Simulation summary

[r2SCAN meta-GGA] Mn4Ge2CN (space group P-3m1): dNN(Mn–C) = 2.04 Å, dNN(Mn–N) = 2.07 Å, dNN(Mn–Ge) = 2.62 Å
[r2SCAN meta-GGA] MgRhTe (space group F-43m): dNN(Mg–Rh) = 2.69 Å, dNN(Rh–Te) = 2.69 Å
[r2SCAN meta-GGA] La6RuGa3 intermetallic (space group P21/c): dNN(La–Ru) = 2.78 Å, dNN(La–Ga) = 2.95 Å
[r2SCAN+rVV10] gadolinium protactinium telluride (GdPaTe4) (space group Imm2): first-neighbor distance r(Te–Te) = 3.05 Å, dNN(Pa–Te) = 3.08 Å, dNN(Gd–Te) = 3.09 Å
[r2SCAN meta-GGA] Ba2Pd4InGa3 intermetallic (space group P-4m2): dNN(Pd–Ga) = 2.56 Å, dNN(Pd–In) = 2.71 Å, dNN(Ba–Pd) = 3.42 Å
[r2SCAN+U] lithium iron hafnium oxide (Li4FeHfO6) (space group C2): dNN(Fe–O) = 1.85 Å, dNN(Li–O) = 2.03 Å, dNN(Hf–O) = 2.04 Å
[r2SCAN meta-GGA] Sc2Rh2In3 intermetallic (space group C2/m): dNN(Rh–In) = 2.69 Å, dNN(Sc–Rh) = 2.73 Å
[r2SCAN+rVV10] C16H10BrNO2 (space group P-1): dNN(C–H) = 1.08 Å, dNN(C–O) = 1.21 Å, first-neighbor distance r(C–C) = 1.34 Å, dNN(C–N) = 1.41 Å, dNN(C–Br) = 1.87 Å
[r2SCAN meta-GGA] Y5GeSe4 (space group I4/m): dNN(Y–Ge) = 2.81 Å, dNN(Y–Se) = 2.89 Å
[r2SCAN meta-GGA] Ni3GaSn5 intermetallic (space group C2/m): dNN(Ni–Ga) = 2.41 Å, dNN(Ni–Sn) = 2.46 Å
[r2SCAN meta-GGA] PtP2 (space group Pnnm): first-neighbor distance r(P–P) = 2.19 Å, dNN(Pt–P) = 2.38 Å
[r2SCAN+U+rVV10] cesium rubidium copper chloride (CsRb2Cu2Cl6) (space group C2/m): dNN(Cu–Cl) = 2.23 Å, dNN(Rb–Cl) = 3.25 Å, dNN(Cs–Cl) = 3.46 Å
[r2SCAN meta-GGA] PbY2CdO6 (space group R3): dNN(Pb–O) = 2.15 Å, dNN(Y–O) = 2.22 Å, dNN(Cd–O) = 2.24 Å
[r2SCAN meta-GGA] Ca3Rh8In intermetallic (space group R3m): first-neighbor distance r(Rh–Rh) = 2.60 Å, dNN(Ca–Rh) = 3.04 Å, dNN(Rh–In) = 3.04 Å
[r2SCAN meta-GGA] lutetium scandium nitride (LuScN2) (space group R-3m): dNN(Sc–N) = 2.29 Å, dNN(Lu–N) = 2.34 Å
[r2SCAN meta-GGA] Sr2Pb2SmCu3O8 (space group P4/mmm): dNN(Cu–O) = 1.84 Å, dNN(Pb–O) = 2.15 Å, dNN(Sm–O) = 2.44 Å, dNN(Sr–O) = 2.57 Å